DFT (r2SCAN) run on Ce2AgS4 [#43] finished: Ag-4d N(E_F) per eV per Ag atom = 0.040, Ce-5d N(E_F) per eV per Ce atom = 0.033, Ce-4f N(E_F) per eV per Ce atom = 3.53, S-3p N(E_F) per eV per S atom = 0.057
DFT (r2SCAN) run on Pd3AgB [#221] finished: Pd-4d N(E_F) per eV per Pd atom = 0.059, Ag-4d N(E_F) per eV per Ag atom = 0.010, B-2p N(E_F) per eV per B atom = 0.11
DFT (r2SCAN) run on Pt2AsO6 [#136] finished: Pt-5d N(E_F) per eV per Pt atom = 0.34, As-4s N(E_F) per eV per As atom = 0.13, As-4p N(E_F) per eV per As atom = 0.034, O-2p N(E_F) per eV per O atom = 0.062
DFT (r2SCAN) run on Nb4VGe3 [I4/mcm] finished: Nb-4d N(E_F) per eV per Nb atom = 0.46, V-3d N(E_F) per eV per V atom = 0.45, Ge-4s N(E_F) per eV per Ge atom = 0.007, Ge-4p N(E_F) per eV per Ge atom = 0.077
DFT (r2SCAN) run on La2PtCuAu [P21/m] finished: La-5d N(E_F) per eV per La atom = 0.96, La-4f N(E_F) per eV per La atom = 0.095, Pt-5d N(E_F) per eV per Pt atom = 0.12, Cu-3d N(E_F) per eV per Cu atom = 0.088, Au-5d N(E_F) per eV per Au atom = 0.059
DFT (r2SCAN) run on Mg8RuIn2 [Immm] finished: Ru-4d N(E_F) per eV per Ru atom = 0.87, In-5s N(E_F) per eV per In atom = 0.042, In-5p N(E_F) per eV per In atom = 0.87
DFT (r2SCAN) run on FeIr3 [#47] finished: Fe-3d N(E_F) per eV per Fe atom = 0.86, Ir-5d N(E_F) per eV per Ir atom = 0.79
DFT (r2SCAN) run on YSn [#62] finished: Y-4d N(E_F) per eV per Y atom = 0.64, Sn-5s N(E_F) per eV per Sn atom = 0.011, Sn-5p N(E_F) per eV per Sn atom = 0.18
DFT (r2SCAN) run on Ba2Pd4Si3 [Cmce] finished: Ba-5d N(E_F) per eV per Ba atom = 0.41, Pd-4d N(E_F) per eV per Pd atom = 0.26, Si-3p N(E_F) per eV per Si atom = 0.53
DFT (r2SCAN) run on TaV2Mo3 [#123] finished: Ta-5d N(E_F) per eV per Ta atom = 0.39, V-3d N(E_F) per eV per V atom = 0.62, Mo-4d N(E_F) per eV per Mo atom = 0.53
DFT (r2SCAN) run on Hf5ZnSn3 [#193] finished: Hf-5d N(E_F) per eV per Hf atom = 0.94, Zn-3d N(E_F) per eV per Zn atom = 0.015, Sn-5s N(E_F) per eV per Sn atom = 0.013, Sn-5p N(E_F) per eV per Sn atom = 0.12
DFT (r2SCAN) run on Ni3PtCu3 [#176] finished: Ni-3d N(E_F) per eV per Ni atom = 1.28, Pt-5d N(E_F) per eV per Pt atom = 0.71, Cu-3d N(E_F) per eV per Cu atom = 0.15
DFT (r2SCAN) run on DyMg2Cu9 [P63/mmc] finished: Dy-5d N(E_F) per eV per Dy atom = 0.91, Cu-3d N(E_F) per eV per Cu atom = 0.10
DFT (r2SCAN) run on Ba4PtIn [P21/m] finished: Ba-5d N(E_F) per eV per Ba atom = 0.83, Pt-5d N(E_F) per eV per Pt atom = 0.11, In-5s N(E_F) per eV per In atom = 0.047, In-5p N(E_F) per eV per In atom = 0.92
DFT (r2SCAN) run on Ni7SnP2 [#139] finished: Ni-3d N(E_F) per eV per Ni atom = 0.62, Sn-5s N(E_F) per eV per Sn atom = 0.039, Sn-5p N(E_F) per eV per Sn atom = 0.28, P-3p N(E_F) per eV per P atom = 0.35
DFT (r2SCAN) run on Nb2Ru5B2Sb [#127] finished: Nb-4d N(E_F) per eV per Nb atom = 0.41, Ru-4d N(E_F) per eV per Ru atom = 0.18, B-2p N(E_F) per eV per B atom = 0.045, Sb-5s N(E_F) per eV per Sb atom = 0.007, Sb-5p N(E_F) per eV per Sb atom = 0.024
DFT (r2SCAN) run on Ag15In4Sb [#123] finished: Ag-4d N(E_F) per eV per Ag atom = 0.044, In-5s N(E_F) per eV per In atom = 0.098, In-5p N(E_F) per eV per In atom = 0.51, Sb-5s N(E_F) per eV per Sb atom = 0.046, Sb-5p N(E_F) per eV per Sb atom = 0.59
r2SCAN+rVV10 run on La7NBr12 [#148] finished: La-5d N(E_F) per eV per La atom = 0.83, La-4f N(E_F) per eV per La atom = 0.089, N-2p N(E_F) per eV per N atom = 0.009, Br-4p N(E_F) per eV per Br atom = 0.033
DFT (r2SCAN) run on Cu4Au [C2/m] finished: Cu-3d N(E_F) per eV per Cu atom = 0.090, Au-5d N(E_F) per eV per Au atom = 0.084
DFT (r2SCAN) run on MoRhPd2 [R3m] finished: Mo-4d N(E_F) per eV per Mo atom = 0.96, Rh-4d N(E_F) per eV per Rh atom = 0.86, Pd-4d N(E_F) per eV per Pd atom = 0.67
DFT (r2SCAN) run on La2Au2Zn3 [#12] finished: La-5d N(E_F) per eV per La atom = 0.95, La-4f N(E_F) per eV per La atom = 0.11, Au-5d N(E_F) per eV per Au atom = 0.063, Zn-3d N(E_F) per eV per Zn atom = 0.006
r2SCAN+rVV10 run on Cs3Hg2CdBr9 [P-3m1] finished: Hg-5d N(E_F) per eV per Hg atom = 0.038, Cd-4d N(E_F) per eV per Cd atom = 0.012, Br-4p N(E_F) per eV per Br atom = 0.063
DFT (r2SCAN) run on Sc3Ir [#62] finished: Sc-3d N(E_F) per eV per Sc atom = 0.58, Ir-5d N(E_F) per eV per Ir atom = 0.14
DFT (r2SCAN) run on MgZr3Rh4 [R-3m] finished: Zr-4d N(E_F) per eV per Zr atom = 0.72, Rh-4d N(E_F) per eV per Rh atom = 0.68
DFT (r2SCAN) run on AgS [#63] finished: Ag-4d N(E_F) per eV per Ag atom = 0.16, S-3p N(E_F) per eV per S atom = 0.42
DFT (r2SCAN) run on Ag3GaAl6 [#164] finished: Ag-4d N(E_F) per eV per Ag atom = 0.053, Ga-4s N(E_F) per eV per Ga atom = 0.16, Ga-4p N(E_F) per eV per Ga atom = 0.16, Al-3p N(E_F) per eV per Al atom = 0.24
DFT (r2SCAN) run on BaGe3 [I4/mmm] finished: Ba-5d N(E_F) per eV per Ba atom = 0.32, Ge-4s N(E_F) per eV per Ge atom = 0.046, Ge-4p N(E_F) per eV per Ge atom = 0.35
DFT (r2SCAN) run on FeCoNi2 [#139] finished: Fe-3d N(E_F) per eV per Fe atom = 0.27, Co-3d N(E_F) per eV per Co atom = 0.87, Ni-3d N(E_F) per eV per Ni atom = 0.40
r2SCAN+rVV10 run on La6Bi2ON [#225] finished: La-5d N(E_F) per eV per La atom = 1.13, La-4f N(E_F) per eV per La atom = 0.19, Bi-6s N(E_F) per eV per Bi atom = 0.018, Bi-6p N(E_F) per eV per Bi atom = 0.19, O-2p N(E_F) per eV per O atom = 0.069, N-2p N(E_F) per eV per N atom = 0.082
r2SCAN+rVV10 run on CaZnBi2 [#139] finished: Ca-3d N(E_F) per eV per Ca atom = 0.15, Zn-3d N(E_F) per eV per Zn atom = 0.002, Bi-6s N(E_F) per eV per Bi atom = 0.010, Bi-6p N(E_F) per eV per Bi atom = 0.21
DFT (r2SCAN) run on Co4PdPt5 [P4/mmm] finished: Co-3d N(E_F) per eV per Co atom = 1.00, Pd-4d N(E_F) per eV per Pd atom = 0.58, Pt-5d N(E_F) per eV per Pt atom = 0.36
DFT (r2SCAN) run on ZrAuInGa [#47] finished: Zr-4d N(E_F) per eV per Zr atom = 0.75, Au-5d N(E_F) per eV per Au atom = 0.097, In-5s N(E_F) per eV per In atom = 0.015, In-5p N(E_F) per eV per In atom = 0.18, Ga-4s N(E_F) per eV per Ga atom = 0.013, Ga-4p N(E_F) per eV per Ga atom = 0.12